Computed values

AuAlS<sub>2</sub> (P2/c) / r2SCAN / electric field gradient (EFG) V<sub>zz</sub> at gold nuclei -37.7 ×10²¹ V/m² / electric field gradient asymmetry η at the gold nucleus 0.15 / magnitude of C<sub>Q</sub>(Au) 498 MHz / position of the highest-frequency peak in the gold NQR spectrum 250 MHz
HgCd<sub>4</sub>Te<sub>5</sub> (R3m) / r2SCAN+rVV10 / root-mean-square displacement of mercury along the c axis at 298 K 0.222 Å / 298 K rms displacement ⟨u_⊥c²⟩^(1/2) of mercury atoms 0.206 Å / root-mean-square displacement of cadmium along the c axis at 298 K 0.173 Å / 298 K rms displacement ⟨u_⊥c²⟩^(1/2) of cadmium atoms 0.165 Å / root-mean-square displacement of tellurium along the c axis at 298 K 0.155 Å / 298 K rms displacement ⟨u_⊥c²⟩^(1/2) of tellurium atoms 0.148 Å
rubidium iron molybdate (P-3m1) / LDA / net spin moment 0.08 μB per atom
interface between amorphous Al<sub>0.8</sub>Ti<sub>0.2</sub>O<sub>1.6</sub> and 4H-SiC / r2SCAN (remark: a learned potential made the glass) / density ρ of the insulating film 3.134 g/cm3 / insulator's high-frequency relative permittivity ε<sub>∞</sub> 3.111
SrMnBi<sub>2</sub> (I4/mmm) / r2SCAN with spin–orbit coupling / magnetocrystalline anisotropy K 1.21 MJ/m³ / magnetic anisotropy energy (MAE) 0.91 meV per magnetic atom
CuTiSn2S5 (Cmc21) / r2SCAN+rVV10 / stiffness coefficient c<sub>12</sub> 11.4 GPa / stiffness coefficient c<sub>22</sub> 32.3 GPa
interface between amorphous BaO and SiGe<sub>3</sub> / r2SCAN with hybrid band edges (remark: a learned potential made the glass; this method failed its lab check) / conduction band offset of BaO with respect to SiGe<sub>3</sub> 1.579 eV
Cu<sub>2</sub>InGaO<sub>4</sub> (P-3m1), Mg substitutional on In, defect formation energy minimized over growth conditions / r2SCAN with HSE06 band edges (remark: further charges may be stable) / formation energy (E<sub>F</sub> = E<sub>g</sub>/2) -0.07 eV
dimanganese nitride (Cmcm) / r2SCAN (remark: metallic, and in good metals electrons carry most of the heat) / Pugh's ratio B/G 1.17 / longitudinal wave velocity 6.35 km/s / speed of sound (transverse waves) 4.02 km/s / Debye velocity 4.42 km/s / Θ<sub>D</sub> 590 K / lower limit of lattice thermal conductivity 1.6 W m⁻¹ K⁻¹
witherite (barium carbonate), La substitutional on Ba, defect formation energy minimized over growth conditions / r2SCAN with HSE06 band edges (remark: further charges may be stable) / formation energy (E<sub>F</sub> = E<sub>g</sub>/2) 0.21 eV
Rb<sub>2</sub>RuBr<sub>6</sub> (Fm-3m) / r2SCAN+rVV10 / average Bader charge of Rb 0.86 e / average Bader charge of Ru 1.11 e / average Bader charge of Br -0.47 e
rhombohedral lithium metaniobate (R3c), La substitutional on Li, defect formation energy minimized over growth conditions / r2SCAN with HSE06 band edges (remark: further charges may be stable) / formation energy (E<sub>F</sub> = E<sub>g</sub>/2) -1.05 eV
WMn<sub>2</sub>Ni<sub>9</sub> (P4/mmm) / r2SCAN with spin–orbit coupling / magnetocrystalline anisotropy K -0.76 MJ/m³ / magnetic anisotropy energy (MAE) -0.11 meV per magnetic atom
Mn4Si2Y (P42/mnm, tetragonal) / r2SCAN with spin–orbit coupling / m<sub>L</sub>(Y) with spins along the c direction -0.004 μB / m<sub>L</sub>(Mn) with spins along the c direction 0.011 μB / Y orbital moment for magnetization along the a axis -0.005 μB / Mn orbital moment for magnetization along the a axis 0.010 μB
BaIn2O4 (P21/m), Mg on In's site, site 2e at 0.84 0.25 0.89, in the growth that favours it most / r2SCAN with HSE06 band edges / formation energy (E<sub>F</sub> = E<sub>g</sub>/2) 0.68 eV
Ba3InTi2O9 (P-3m1) / r2SCAN / magnon stiffness 718 meV Å² / exchange stiffness coefficient 1.4 pJ/m